Calculated properties

compound & symmetry & method & result \\
\hline
Sr2FeCrAsO3 & P4/nmm & r2SCAN & hole effective mass in the ab plane 0.76 m_0 \\
Nowotny chimney-ladder Si7Tc4 & - & r2SCAN & me* in the ab plane 1.4 m_0; electron effective mass along the c axis 2.3 m_0 \\
AgCl5Cs2Hg & Cmc21 & r2SCAN+rVV10 & number of electrons in occupied 3p states per Cl atom 5.7; mean energy of the filled chlorine 3p states measured from the valence band edge -2.02 eV \\
Mg8Pt2Ag & Imm2 & r2SCAN & CIELAB lightness 89; CIELAB a* -3; b* coordinate in CIELAB colour space 1; chroma C* 3 \\
S4SbZr & C2/m & r2SCAN+rVV10 & theoretical Eg (with SOC) 0.00 eV \\
B2 HfCo & Pm-3m & r2SCAN & Hf 5d projected DOS at the Fermi level (states/eV per Hf atom) 0.47; Co 3d projected DOS at the Fermi level (states/eV per Co atom) 0.14 \\
Cr2Li3PuSe6 & C2/m & HSE06 & theoretical minimum direct band gap 1.51 eV \\
Ba3SeTe2 & P-3m1 & r2SCAN+rVV10 shifted to the HSE06 gap & static index of refraction (electronic only) 2.29; electronic dielectric constant 5.24; real part of the complex refractive index at 589 nm 2.48; Δn(λ → ∞) 0.005; optical birefringence at 589 nm 0.001; lowest photon energy with direct absorption coefficient α_dir ≥ 1 μm⁻¹ 2.72 eV \\